scandium-doped ZrO2 in the polar Pca2_1 phase, Sc on 6.25% of cation sites with compensating V_O on 1.56% of O sites, film constrained in plane to the (111) net of the polar phase, biaxially strained by -2%, own lowest-energy orientation, alloy modeled by one Zr30Sc2O63 SQS by HSE06 on r2SCAN+rVV10 geometries (remark: not checked against measurements) -> highest occupied energy level vs. that of the ferroelectric Pca2_1 film, aligned on the anions 0.00 eV, ΔE_C relative to the polar Pca21 film (aligned at the anions) 0.01 eV
magnesium-doped ZrO2 in the polar Pca2_1 phase, Mg on 3.12% of cation sites with compensating V_O on 1.56% of O sites, film constrained in plane to the (001) net of the polar phase, biaxially strained by +2%, own lowest-energy orientation, alloy modeled by one Zr31MgO63 SQS by HSE06 on r2SCAN+rVV10 geometries (remark: not checked against measurements) -> highest occupied energy level vs. that of the ferroelectric Pca2_1 film, aligned on the anions -0.01 eV, ΔE_C relative to the polar Pca21 film (aligned at the anions) 0.04 eV
Pbcn-phase HfO2 with Al substituting 6.25% of the cations, compensated by O vacancies at 1.56% of O sites, film constrained in plane to the (111) net of the polar phase, biaxially strained by +1%, own lowest-energy orientation, alloy modeled by one Hf30Al2O63 SQS by HSE06 on r2SCAN+rVV10 geometries (remark: not checked against measurements) -> highest occupied energy level vs. that of the ferroelectric Pca2_1 film, aligned on the anions -0.18 eV, ΔE_C relative to the polar Pca21 film (aligned at the anions) 0.19 eV
P42/nmc tetragonal Hf0.5Zr0.5O2, Al on 6.25% of cation sites, compensating O vacancies on 1.56% of O sites, film constrained in plane to the (111) net of the polar phase, biaxially strained by +1%, own lowest-energy orientation, alloy modeled by one Hf15Zr15Al2O63 SQS by HSE06 on r2SCAN+rVV10 geometries (remark: not checked against measurements; the tetragonal cell is distorted, and is tetragonal only on average) -> highest occupied energy level vs. that of the ferroelectric Pca2_1 film, aligned on the anions -0.09 eV, ΔE_C relative to the polar Pca21 film (aligned at the anions) 0.50 eV
polar orthorhombic (Pca21) ZrO2 with Sr on 3.12% of the cation sites and compensating vacancies on 1.56% of the O sites, clamped to the polar phase's (111) plane at -1% biaxial strain, in its own lowest orientation, one quasi-random Zr31SrO63 cell by HSE06 on r2SCAN+rVV10 geometries (remark: not checked against measurements) -> highest occupied energy level vs. that of the ferroelectric Pca2_1 film, aligned on the anions 0.00 eV, ΔE_C relative to the polar Pca21 film (aligned at the anions) 0.00 eV
Ca:ZrO2 in the antipolar Pbca phase, 3.12 cation% Ca, with compensating V_O on 1.56% of O sites, film constrained in plane to the (111) net of the polar phase, biaxially strained by +2%, own lowest-energy orientation, alloy modeled by one Zr31CaO63 SQS by HSE06 on r2SCAN+rVV10 geometries (remark: not checked against measurements) -> highest occupied energy level vs. that of the ferroelectric Pca2_1 film, aligned on the anions -0.06 eV, ΔE_C relative to the polar Pca21 film (aligned at the anions) 0.12 eV
Si-doped antipolar orthorhombic Pbca ZrO2 with 6.25% of the cation sites occupied by Si, film constrained in plane to the (111) net of the polar phase, biaxially strained by -2%, own lowest-energy orientation, alloy modeled by one Zr30Si2O64 SQS by HSE06 on r2SCAN+rVV10 geometries (remark: not checked against measurements; the polar phase is strongly distorted) -> highest occupied energy level vs. that of the ferroelectric Pca2_1 film, aligned on the anions 0.13 eV, ΔE_C relative to the polar Pca21 film (aligned at the anions) -0.22 eV
O-deficient t-HfO2 (P42/nmc) with 3.12% of O sites vacant and uncompensated, epitaxially matched to polar-phase (001) at 0% in-plane biaxial strain, oriented to minimize its own energy, Hf32O62 cell by HSE06 on r2SCAN+rVV10 geometries (remark: not checked against measurements) -> highest occupied energy level vs. that of the ferroelectric Pca2_1 film, aligned on the anions 0.27 eV, ΔE_C relative to the polar Pca21 film (aligned at the anions) 0.31 eV
tetragonal (P42/nmc) HfO2 with Ca on 3.12% of the cation sites and compensating vacancies on 1.56% of the O sites, clamped to the polar phase's (001) plane at -3% biaxial strain, in its own lowest orientation, one quasi-random Hf31CaO63 cell by HSE06 on r2SCAN+rVV10 geometries (remark: not checked against measurements) -> highest occupied energy level vs. that of the ferroelectric Pca2_1 film, aligned on the anions 0.00 eV, ΔE_C relative to the polar Pca21 film (aligned at the anions) 0.47 eV
tetragonal (P42/nmc) ZrO2 with Ti on 6.25% of the cation sites, clamped to the polar phase's (111) plane at +3% biaxial strain, in its own lowest orientation, one quasi-random Zr30Ti2O64 cell by HSE06 on r2SCAN+rVV10 geometries (remark: not checked against measurements; the polar phase is strongly distorted; the tetragonal cell is distorted, and is tetragonal only on average) -> highest occupied energy level vs. that of the ferroelectric Pca2_1 film, aligned on the anions -0.07 eV, ΔE_C relative to the polar Pca21 film (aligned at the anions) 0.30 eV
P42/nmc tetragonal ZrO2, Gd on 6.25% of cation sites, compensating O vacancies on 1.56% of O sites, film constrained in plane to the (111) net of the polar phase, biaxially strained by +2%, own lowest-energy orientation, alloy modeled by one Zr30Gd2O63 SQS by HSE06 on r2SCAN+rVV10 geometries (remark: not checked against measurements; the tetragonal cell is distorted, and is tetragonal only on average; 4f levels left out) -> highest occupied energy level vs. that of the ferroelectric Pca2_1 film, aligned on the anions -0.07 eV, ΔE_C relative to the polar Pca21 film (aligned at the anions) 0.40 eV
polar orthorhombic (Pca21) HfO2 with Sr on 3.12% of the cation sites and compensating vacancies on 1.56% of the O sites, clamped to the polar phase's (001) plane at 0% biaxial strain, in its own lowest orientation, one quasi-random Hf31SrO63 cell by HSE06 on r2SCAN+rVV10 geometries (remark: not checked against measurements) -> highest occupied energy level vs. that of the ferroelectric Pca2_1 film, aligned on the anions 0.00 eV, ΔE_C relative to the polar Pca21 film (aligned at the anions) 0.00 eV
P21/c monoclinic phase of HfO2 with Si dopants occupying 6.25% of cation sites, film constrained in plane to the (111) net of the polar phase, biaxially strained by -2%, own lowest-energy orientation, alloy modeled by one Hf30Si2O64 SQS by HSE06 on r2SCAN+rVV10 geometries (remark: not checked against measurements; the monoclinic phase is strongly distorted) -> highest occupied energy level vs. that of the ferroelectric Pca2_1 film, aligned on the anions -0.05 eV, ΔE_C relative to the polar Pca21 film (aligned at the anions) -0.03 eV
gallium-doped Hf0.5Zr0.5O2, monoclinic P21/c polymorph, 6.25% cation-site substitution, 1.56% of O sites vacant as compensation, film constrained in plane to the (111) net of the polar phase, biaxially strained by -1%, own lowest-energy orientation, alloy modeled by one Hf15Zr15Ga2O63 SQS by HSE06 on r2SCAN+rVV10 geometries (remark: not checked against measurements; the monoclinic phase is strongly distorted) -> highest occupied energy level vs. that of the ferroelectric Pca2_1 film, aligned on the anions -0.17 eV, ΔE_C relative to the polar Pca21 film (aligned at the anions) 0.38 eV
Ba:HfO2 in the antipolar Pbca phase, 3.12 cation% Ba, with compensating V_O on 1.56% of O sites, film constrained in plane to the (001) net of the polar phase, biaxially strained by -3%, own lowest-energy orientation, alloy modeled by one Hf31BaO63 SQS by HSE06 on r2SCAN+rVV10 geometries (remark: not checked against measurements) -> highest occupied energy level vs. that of the ferroelectric Pca2_1 film, aligned on the anions -0.25 eV, ΔE_C relative to the polar Pca21 film (aligned at the anions) -0.13 eV
antipolar orthorhombic (Pbca) Hf0.5Zr0.5O2 with Y on 6.25% of the cation sites and compensating vacancies on 1.56% of the O sites, clamped to the polar phase's (001) plane at -3% biaxial strain, in its own lowest orientation, one quasi-random Hf15Zr15Y2O63 cell by HSE06 on r2SCAN+rVV10 geometries (remark: not checked against measurements) -> highest occupied energy level vs. that of the ferroelectric Pca2_1 film, aligned on the anions -0.20 eV, ΔE_C relative to the polar Pca21 film (aligned at the anions) -0.06 eV
antipolar orthorhombic (Pbca) Hf0.5Zr0.5O2 with Gd on 6.25% of the cation sites and compensating vacancies on 1.56% of the O sites, clamped to the polar phase's (001) plane at -1% biaxial strain, in its own lowest orientation, one quasi-random Hf15Zr15Gd2O63 cell by HSE06 on r2SCAN+rVV10 geometries (remark: not checked against measurements; 4f levels left out) -> highest occupied energy level vs. that of the ferroelectric Pca2_1 film, aligned on the anions -0.09 eV, ΔE_C relative to the polar Pca21 film (aligned at the anions) 0.04 eV
polar orthorhombic (Pca21) HfO2 with Mg on 3.12% of the cation sites and compensating vacancies on 1.56% of the O sites, clamped to the polar phase's (111) plane at -3% biaxial strain, in its own lowest orientation, one quasi-random Hf31MgO63 cell by HSE06 on r2SCAN+rVV10 geometries (remark: not checked against measurements) -> highest occupied energy level vs. that of the ferroelectric Pca2_1 film, aligned on the anions 0.00 eV, ΔE_C relative to the polar Pca21 film (aligned at the anions) 0.00 eV
antipolar ZrO2, orthorhombic, SG 61 (Pbca), ε_xx = ε_yy = +2% referred to the polar phase's (001) plane, this phase's own lowest-energy orientation by HSE06 on r2SCAN+rVV10 geometries (remark: not checked against measurements) -> highest occupied energy level vs. that of the ferroelectric Pca2_1 film, aligned on the anions -0.13 eV, ΔE_C relative to the polar Pca21 film (aligned at the anions) -0.30 eV
noncentrosymmetric orthorhombic Pca2₁ polymorph of Hf0.5Zr0.5O2, film constrained in plane to the (111) net of the polar phase, biaxially strained by +3%, own lowest-energy orientation, alloy modeled by one Hf16Zr16O64 SQS by HSE06 on r2SCAN+rVV10 geometries (remark: not checked against measurements) -> highest occupied energy level vs. that of the ferroelectric Pca2_1 film, aligned on the anions 0.00 eV, ΔE_C relative to the polar Pca21 film (aligned at the anions) 0.00 eV
scandium-doped Hf0.5Zr0.5O2 in the polar Pca2_1 phase, Sc on 6.25% of cation sites with compensating V_O on 1.56% of O sites, film constrained in plane to the (001) net of the polar phase, biaxially strained by +2%, own lowest-energy orientation, alloy modeled by one Hf15Zr15Sc2O63 SQS by HSE06 on r2SCAN+rVV10 geometries (remark: not checked against measurements) -> highest occupied energy level vs. that of the ferroelectric Pca2_1 film, aligned on the anions -0.01 eV, ΔE_C relative to the polar Pca21 film (aligned at the anions) 0.05 eV
Ce-doped t-Hf0.5Zr0.5O2 (P42/nmc, 6.25% Ce on cation sites), film constrained in plane to the (001) net of the polar phase, biaxially strained by -1%, own lowest-energy orientation, alloy modeled by one Hf15Zr15Ce2O64 SQS by HSE06 on r2SCAN+rVV10 geometries (remark: not checked against measurements) -> highest occupied energy level vs. that of the ferroelectric Pca2_1 film, aligned on the anions -0.20 eV, ΔE_C relative to the polar Pca21 film (aligned at the anions) 0.05 eV
Ti-doped antipolar orthorhombic Pbca Hf0.5Zr0.5O2 with 6.25% of the cation sites occupied by Ti, film constrained in plane to the (001) net of the polar phase, biaxially strained by -3%, own lowest-energy orientation, alloy modeled by one Hf15Zr15Ti2O64 SQS by HSE06 on r2SCAN+rVV10 geometries (remark: not checked against measurements) -> highest occupied energy level vs. that of the ferroelectric Pca2_1 film, aligned on the anions -0.23 eV, ΔE_C relative to the polar Pca21 film (aligned at the anions) -0.23 eV
tetragonal (P42/nmc) HfO2, clamped to the polar phase's (001) plane at +1% biaxial strain, in its own lowest orientation by HSE06 on r2SCAN+rVV10 geometries (remark: not checked against measurements) -> highest occupied energy level vs. that of the ferroelectric Pca2_1 film, aligned on the anions -0.14 eV, ΔE_C relative to the polar Pca21 film (aligned at the anions) 0.10 eV
Ge-doped t-Hf0.5Zr0.5O2 (P42/nmc, 6.25% Ge on cation sites), film constrained in plane to the (001) net of the polar phase, biaxially strained by -2%, own lowest-energy orientation, alloy modeled by one Hf15Zr15Ge2O64 SQS by HSE06 on r2SCAN+rVV10 geometries (remark: not checked against measurements) -> highest occupied energy level vs. that of the ferroelectric Pca2_1 film, aligned on the anions -0.11 eV, ΔE_C relative to the polar Pca21 film (aligned at the anions) 0.31 eV
Ba:ZrO2 in the antipolar Pbca phase, 3.12 cation% Ba, with compensating V_O on 1.56% of O sites, film constrained in plane to the (111) net of the polar phase, biaxially strained by -2%, own lowest-energy orientation, alloy modeled by one Zr31BaO63 SQS by HSE06 on r2SCAN+rVV10 geometries (remark: not checked against measurements) -> highest occupied energy level vs. that of the ferroelectric Pca2_1 film, aligned on the anions -0.06 eV, ΔE_C relative to the polar Pca21 film (aligned at the anions) 0.00 eV
titanium-doped HfO2 in the polar Pca2_1 phase, Ti on 6.25% of cation sites, film constrained in plane to the (111) net of the polar phase, biaxially strained by 0%, own lowest-energy orientation, alloy modeled by one Hf30Ti2O64 SQS by HSE06 on r2SCAN+rVV10 geometries (remark: not checked against measurements) -> highest occupied energy level vs. that of the ferroelectric Pca2_1 film, aligned on the anions 0.00 eV, ΔE_C relative to the polar Pca21 film (aligned at the anions) 0.00 eV
Ce-doped antipolar orthorhombic Pbca ZrO2 with 6.25% of the cation sites occupied by Ce, film constrained in plane to the (001) net of the polar phase, biaxially strained by -2%, own lowest-energy orientation, alloy modeled by one Zr30Ce2O64 SQS by HSE06 on r2SCAN+rVV10 geometries (remark: not checked against measurements) -> highest occupied energy level vs. that of the ferroelectric Pca2_1 film, aligned on the anions -0.15 eV, ΔE_C relative to the polar Pca21 film (aligned at the anions) -0.13 eV